crystal; symmetry; system; functional; result
Fe3RhCo2; P4/mmm; (110) surface, 6.0 Å film; DFT-r2SCAN; net magnetization 2.3 Bohr magnetons per atom
infinite-layer CaCuO₂; -; substitutional gallium impurity at the copper site, substituted fraction x = 1/8; DFT-HSE06; density of states N(E) averaged over approximately EF ± 0.4 eV 0.120 states/eV per atom